DFT results

## C4 O1 Ti5 (space group I4/m), (310)-oriented surface
r2SCAN meta-GGA results
γ_surf: 1.7 J m-2

## Ir8 N6 Re12 Sc9 (space group P312), (0001)-oriented surface
r2SCAN meta-GGA results
γ_surf: 2.2 J m-2

## GaAl4As5 (space group R3m), (11-23) surface
r2SCAN+rVV10 results
γ_surf: 1.1 J m-2

## Br1 In1 (space group Cmcm), (131)-oriented surface
r2SCAN meta-GGA results
γ_surf: 0.1 J m-2